a-HfO2 with a surface OH coverage of 6.7 per nm², full inhibitor layer of ethanethiol (bound by EtSH + OH* → C2H5S* + H2O), 1.19 nm² cell, 3.3 molecules per nm²
functional: rev-vdW-DF2//r2SCAN+rVV10
remark: r2SCAN+rVV10 missed its lab check on layers' densities and losses; one patch of a glass that a learned potential made
mean reaction energy per molecule: 0.04 eV
reaction energy for re-adsorption of the most weakly bound molecule: 0.19 eV

gaseous W(iPr)F5, name: pentafluoro(isopropyl)tungsten
functional: r2SCAN-D4//ωB97X-D3(BJ)
remark: not checked against measurements
vertical ionisation energy (VIE): 10.20 eV
vertical EA: 1.75 eV
adiabatic electron affinity: 2.35 eV
anion VDE: 2.86 eV

amorphous SiO2 with 4.1 OH per nm², reaction O-H* + Ru(tmm)(CO)3 → O-Ru(CO)3(tmm·H)* (Ru(tmm)(CO)3 = tricarbonyl(trimethylenemethane)ruthenium) at a full inhibitor layer of benzotriazole (bound by benzotriazole + OH* → C6H4N3* + H2O; 2.1 per nm²), less one molecule per cell,, 1.45 nm² cell, gas at 10 Pa
functional: transition-state theory on ωB97M-V//r2SCAN+rVV10
remark: not checked against measurements; a lower path may exist; one patch of a glass that a learned potential made; the product can fall back, so it assumes a further step that takes 1 s; the reference layer relaxed to a lower form; the slab has a lower form; with estimated vibrations
lg(r_net / s⁻¹) per site, competing pathways excluded, T = 150 °C: -12.3
lg(r_net / s⁻¹) per site, competing pathways excluded, T = 250 °C: -10.1
lg(r_net / s⁻¹) per site, competing pathways excluded, T = 350 °C: -8.6

a-Al2O3 with a surface OH coverage of 7.2 per nm², reaction [C4H7O2]* + MoO2Cl2 → Cl* + [C4H7O2]MoO2Cl* at a full inhibitor layer of butanoic acid (bound by nPrCOOH + OH* → C4H7O2* + H2O; 4.5 per nm²), 1.11 nm² cell
functional: HSE06-D3(BJ)//r2SCAN+rVV10
remark: not checked against measurements; in the adsorbed product the ligand only bridges to the surface; one patch of a glass that a learned potential made; the slab has a lower form
ΔE_r for forming the adsorbed products from the non-interacting reactants: 0.42 eV

beta-gallium(III) oxide in C2/m, N_O–Cl_O center, in its lowest form at each charge
functional: DFT-HSE06
remark: the pair may not be bound; not checked against measurements
ΔE_f (q = +2, E_F = E_VBM) at a hydrostatic volume change ΔV/V_0 = -1.5%: 248 meV
ΔE_f (q = +2, E_F = E_VBM) at a hydrostatic volume change ΔV/V_0 = +1.5%: -242 meV
ΔE_form (-2% biaxial strain, (001) plane, q = +2, E_F at VBM): 622 meV
ΔE_form (+2% biaxial strain, (001) plane, q = +2, E_F at VBM): -394 meV
ΔE^f (q = +2, E_F = E_v, σ ∥ [100], ε = -1%): 108 meV
ΔE^f (q = +2, E_F = E_v, σ ∥ [100], ε = +1%): -104 meV

gas-phase reaction HfCpCl3 + cyclo[NHSiH2NHSiH2] → Hf(cyclo[NSiH2NHSiH2])CpCl2 + HCl, second reactant: a molecular model of a silazane ring of two Si; surface modeled: silicon nitride
functional: ωB97X-D3(BJ)
remark: a structure keeps a stray imaginary mode
H–N interatomic distance for the bond undergoing reaction in the second reactant: 1.00 Å
Mayer's bond order for the reacting hydrogen-nitrogen bond in the second-listed reactant: 0.96

gaseous SiCl(NH2)⁻, doublet, anion of: amidochlorosilicon
functional: ωB97X-D3(BJ)
zero-point vibrational energy: 0.709 eV
lowest harmonic frequency: 161 cm^-1
highest harmonic vibrational frequency: 3591 cm^-1

the gas-phase reaction Hf(CH3)2Cp2 + Si(OH)(CH3)(OSiH3)2 → Hf(OSi(CH3)(OSiH3)2)(CH3)2Cp + CpH, second reactant: a molecular model of a silanol beside a methyl; surface modeled: a low-k organosilicate
functional: PW6B95-D3(BJ)//ωB97X-D3(BJ)
remark: not checked against measurements; part of the path wasn't followed, so the barrier may be higher
singlet TS enthalpy relative to isolated reactants (T = 298 K): 60.0 kJ/mol

amorphous oxide of In and Zn in the atomic ratio 1:1, O atom (bonded to 2 In and 2 Zn at 1.93 to 2.24 Å), defect-free, quenched sample 4
functional: LAK on r2SCAN geometries
remark: such values missed their lab check; a learned potential made the glass
C_Q (e²qQ/h) of ¹⁷O: -1.61 MHz

the gas-phase dissociation MoO2(OH) → MoO(OH) + O
functional: ωB97M-V//ωB97X-D3(BJ)
remark: not checked against measurements
dissociation energy at 0 K: 6.15 eV

the gas-phase reaction CH3CH(CH3)NCHCHNH → CH3CHNCHCHNH + CH3
functional: PBE0-D3(BJ)
enthalpy of reaction at 298 K: 279.5 kJ/mol
reaction entropy change, ΔS_r, at 298 K and 1 bar: 172 J/(mol K)

I-transfer step from adsorbed BH2I to the Cu(111) surface, BH2I* → BH2* + I*
functional: harmonic transition-state theory on r2SCAN+rVV10//rev-vdW-DF2
remark: the same calculation in rev-vdW-DF2 missed its lab check on barriers; no saddle, as the path falls straight to the products; a reactant or product has no intact minimum
log10 of the reverse rate constant in s⁻¹ at 300 °C, per site at unit coverages: 7.4

[BF(OH)2] (solvent: water), trigonal planar, singlet
functional: ωB97M-V/SMD//B3LYP-D4 with no outer waters
Wiberg index for the boron–fluorine bond: 0.82
B–OH Wiberg bond index: 1.02

step from TiBr4* + H* to TiBr3* + HBr* on the C49-TiSi2(021) slab terminated by silicon (axes chosen so that b > c > a)
functional: harmonic transition-state theory on optB88-vdW//rev-vdW-DF2
remark: the same calculation in rev-vdW-DF2 missed its lab check on barriers; the surface itself rearranges; probably too high; only an estimate, as no saddle converged
log10 of the reverse rate constant in s⁻¹ at 300 °C, per site at unit coverages: 10.6

Ru(CO)3* on Ru(10-15)
functional: rev-vdW-DF2
remark: this method missed its lab check
formation energy relative to Ru(s), CH4(g), H2O(g) and H2(g): 2.78 eV

the gas-phase dissociative electron attachment e⁻ + IF4 → IF3 + F⁻
functional: r2SCAN-D4//ωB97X-D3(BJ)
remark: not checked against measurements
minimum energy thermochemically required for the reaction at 0 K: -1.03 eV

a (110) superlattice of rutile TiO2 and SnO2, 2 and 1 cation planes in turn, stress-free
functional: DFT-PBEsol
remark: not checked against measurements; the rutile cell can't hold a distortion that may lower it
total energy minus that of 0.667 rutile TiO2 and 0.333 rutile SnO2 combined: 90.4 meV per formula unit

Mo(N(CH3)2)4 adsorbed on Si-terminated hexagonal MoSi2(10-11)
functional: optB88-vdW//rev-vdW-DF2
remark: the same calculation in rev-vdW-DF2 missed its lab check
energy of adsorption (negative = exothermic): -2.49 eV
formation energy relative to Mo(s), CH4(g), NH3(g) and H2(g): 6.34 eV

the aqueous conversion of [Zn(C2O4)(H2O)4] (octahedral, singlet, ligand bound by 2 carboxyl O) to [Zn(C2O4)(H2O)2] (tetrahedral, singlet, ligand bound by 2 carboxyl O), balanced by liquid water; ligand, in any protonation state: oxalate
functional: PBE0-D3(BJ)/SMD//B3LYP-D4 with no outer waters
remark: not checked against measurements
ΔG° at 25 °C: 15.4 kJ/mol

the reactant complex of the gas-phase ligand exchange Rh(CH2CHCHCH2)Cp + Al(CH3)3 → Rh(CH2CHCHCH2)(CH3) + Al(CH3)2Cp, singlet
functional: ωB97X-D3(BJ)
d(Al–C) for the bond formed by the reaction: 3.03 Å
Mayer bond index of the Al-C bond that the reaction creates: 0.02

hydroxylated w-ZnO(0001) with a bridging OH coverage of 5.6 nm⁻², Si atom (in C3H9Si; bonded to 3 C, and to O of the surface) of the adsorbed product of the step O-H* + SiMe3(NMe2) → O-SiMe3* + HNMe2, coverage 0.92 per nm²
functional: r2SCAN ΔSCF on r2SCAN+rVV10 geometries
remark: not checked against measurements; the slab has an unscreened polarization field; the product may have lower forms
Si 2p3/2 core-level shift relative to Si bonded to N and 3 C in gas-phase SiMe3(NMe2): -1.68 eV
initial-state part of the Si 2p3/2 shift (relative to Si bonded to N and 3 C in gaseous SiMe3(NMe2)): -0.63 eV
final-state (screening) part of the Si 2p3/2 shift (relative to Si bonded to N and 3 C in gaseous SiMe3(NMe2)): -1.05 eV

non-crystalline InGaZnO4 formed by cooling at 270 kelvin per picosecond, O atom (bonded to 3 In and 1 Ga; 2.80 Å from the defect) at an O vacancy (charge +2; the missing O was bonded to 1 In, 1 Ga and 1 Zn; nearest metals Zn at 2.1 Å, In at 2.5 Å, Ga at 3.0 Å, Ga at 3.1 Å and Ga at 3.5 Å)
functional: DFT-r2SCAN
remark: not checked against measurements; a learned potential made the glass; without the cell's charged background, about 0.2 eV higher per unit of positive charge; with the core hole its sign may differ
initial-state O 1s core-level shift (CLS) from the mean O binding energy in the defect-free film: 0.62 eV
initial-state O 1s core-level binding energy shift relative to the same atom in the defect-free structure: 0.41 eV

trigonal Pt2Al3 in P-3m1, substitutional Pt on the Al sublattice paired with a single Al vacancy
functional: DFT-PBEsol
remark: the same calculation in r2SCAN missed its lab check on diffusion in compounds; its lowest form is 2 × Al vacancy plus Pt interstitial
migration barrier in the basal plane: 1.19 eV
activation enthalpy of diffusion perpendicular to c, ΔH_f + ΔH_m, at stoichiometry and 300 °C: 5.34 eV
basal-plane migration barrier relative to the lowest metastable state on the path: 1.07 eV
E_TS for migration within the ab plane, with the unreconstructed defect as the energy zero: 0.96 eV

SiCl_ads → Cl_ads + Si_ads on the (111) surface of molybdenum
functional: harmonic transition-state theory on RPBE//rev-vdW-DF2
remark: no saddle was found on the path
log10 of the rate constant of the forward reaction in s⁻¹ at 200 °C: 13.0
log10 of the rate constant of the forward reaction in s⁻¹ at 300 °C: 13.1
log10 of the rate constant of the forward reaction in s⁻¹ at 400 °C: 13.1
log10 of the reverse rate constant in s⁻¹ at 300 °C, per site at unit coverages: 4.0

the reaction Co(CH2CHCH2)(CO)* → Co(CO)* + CH2CHCH2* on Co/Si-terminated CoSi(100) precovered with 12.8 Si per nm², 1.17 nm² cell
functional: harmonic transition-state theory on rev-vdW-DF2
remark: this method missed its lab check on clean surfaces' barriers; the surface itself rearranges; the layer rearranges into a higher form than its reference, and a lower one may exist
log10 of the rate constant of the forward reaction in s⁻¹ at 200 °C: 3.4
log10 of the rate constant of the forward reaction in s⁻¹ at 300 °C: 5.2
log10 of the rate constant of the forward reaction in s⁻¹ at 400 °C: 6.4
log10 of the reverse rate constant in s⁻¹ at 300 °C, per site at unit coverages: -0.9

P42/nmc-phase ZrO2 whose cation sites are 3.12% Sr and whose O sites are 1.56% vacant, the vacancies compensating the dopant, clamped to the polar phase's (111) plane at 0% biaxial strain, in its own lowest orientation, one quasi-random Zr31SrO63 cell
functional: DFT (LDA)
remark: not checked against measurements
mean optical dielectric constant: 5.51

gas-phase dissociative attachment (e + B(SH)2 → SH + B(SH)⁻)
functional: ωB97M-V//ωB97X-D3(BJ)
remark: not checked against measurements
minimum energy thermochemically required for the reaction at 0 K: 2.97 eV

(100)-oriented orthorhombic Hf0.5Zr0.5O2 on amorphous SiO2, Si atom (bonded to 3 O at 1.62 to 1.65 Å and 1 Si at 2.46 Å; 1.3 Å from the defect's centre; 3.6 Å into the amorphous SiO2 from the interface) at an O vacancy (charge 0; 4.6 Å into the amorphous SiO2 from the interface) in a stack
functional: HSE06 ΔSCF
remark: atoms' shifts narrowly missed their lab check; one small model of the interface; the alloy is an ordered stand-in; the frozen core made Si's shifts 12% too large in test molecules
ΔE_B(Si 2p) relative to the same atom in the defect-free system: -0.47 eV

amorphous phase of In-Ga-Zn-O with 1:2:1 cation stoichiometry, 11 O atoms (those within 4 Å of the defect) at interstitial H (charge -1; as H on metal; nearest metals Zn at 1.6 Å, In at 2.2 Å, Ga at 2.2 Å, Ga at 3.3 Å and Zn at 3.6 Å)
functional: DFT-r2SCAN
remark: not checked against measurements; a learned potential made the glass; usually not the lowest form at this charge; includes a lasting rearrangement of the glass; without the cell's charged background, about 0.2 eV higher per unit of positive charge
initial-state contribution to the mean oxygen 1s binding-energy shift from the same atoms in the absence of the defect: 0.15 eV

aqueous conversion of [VO(OH)3] (tetrahedral, singlet) to [VO(OH)3(H2O)] (trigonal bipyramidal, singlet), balanced by liquid water
functional: r2SCAN-D4/SMD//B3LYP-D4 with no outer waters
remark: not checked against measurements
ΔG° at 25 °C: 14.8 kJ/mol

gaseous GeMe3Et, name: ethyltrimethylgermane
functional: binary-encounter-Bethe (BEB) theory on Hartree-Fock orbitals with an ωB97M-V threshold
remark: not checked against measurements
peak value of the total electron ionisation cross-section Q_ion: 17.9 Å²
electron ionization (EI) cross-section peak energy: 71 eV

SiH4 + Cl → SiH3 + HCl reaction with all species adsorbed on Si/Ti-terminated Ti5Si3(0001)
functional: r2SCAN+rVV10//rev-vdW-DF2
remark: the same calculation in rev-vdW-DF2 missed its lab check; run without spin, with rev-vdW-DF2's change with spin added; the program warned about an electronic state
activation energy relative to the separately adsorbed reactants: 3.33 eV